Computed values

With evGW0 from r²SCAN, we obtain for V3La2K3O12 (#15) a smallest direct gap from eigenvalue self-consistent GW0 of 6.79 eV.
With evGW0 from r²SCAN, we obtain for CsGaGe4Se10 (I-4) a smallest direct gap from eigenvalue self-consistent GW0 of 3.86 eV.
With evGW0 from r²SCAN, we obtain for LaSbSiO6 (#149) a smallest direct gap from eigenvalue self-consistent GW0 of 7.36 eV.
Calculations on Sn2HgLi2F12 (#148) with evGW0 from r²SCAN yield a smallest direct gap from eigenvalue self-consistent GW0 of 7.58 eV.
Calculations on Ga2MgGeP4 (#121) with evGW0 from r²SCAN yield a smallest direct gap from eigenvalue self-consistent GW0 of 2.45 eV.
Calculations on ordered Sr0.5Ca0.5O (#166) with evGW0 from r²SCAN yield a smallest direct gap from eigenvalue self-consistent GW0 of 6.47 eV.
With evGW0 from r²SCAN, we obtain for ordered In0.75Ga0.25N (#121) a smallest direct gap from eigenvalue self-consistent GW0 of 0.74 eV.
Calculations on ordered Ge0.6875Si0.3125O2 (#65) with evGW0 from r²SCAN yield a smallest direct gap from eigenvalue self-consistent GW0 of 5.16 eV.
With evGW0 from r²SCAN, we obtain for Zn2Mg9As4Te5 (#166) a smallest direct gap from eigenvalue self-consistent GW0 of 2.31 eV.
Calculations on Na2Ge2O5 (#14) with evGW0 from r²SCAN yield a smallest direct gap from eigenvalue self-consistent GW0 of 6.81 eV.
Calculations on SnCl4 (#14) with evGW0 from r²SCAN yield a smallest direct gap from eigenvalue self-consistent GW0 of 6.72 eV.
With evGW0 from r²SCAN, we obtain for Al2MgO4 spinel (#227) a smallest direct gap from eigenvalue self-consistent GW0 of 9.10 eV.
With evGW0 from r²SCAN, we obtain for WSi2N4 (#166) a smallest direct gap from eigenvalue self-consistent GW0 of 3.25 eV.
With evGW0 from r²SCAN, we obtain for YScS3 (Cmcm) a smallest direct gap from eigenvalue self-consistent GW0 of 2.40 eV.
Calculations on In2Ga3AlAs6 (P1) with evGW0 from r²SCAN yield a smallest direct gap from eigenvalue self-consistent GW0 of 1.44 eV.
Calculations on LiBC (#194) with evGW0 from r²SCAN yield a smallest direct gap from eigenvalue self-consistent GW0 of 2.10 eV.